1. In0.0625Al0.5Ga0.4375Sb/Al0.25Ga0.75Sb on GaSb(110): HSE06 + spin-orbit coupling electron barrier from the first layer into the second layer -0.140 eV, hole barrier from the first layer into the second layer -0.0730 eV, calculated E$_{g}$(first layer) 1.10 eV, calculated E$_{g}$(second layer) 0.886 eV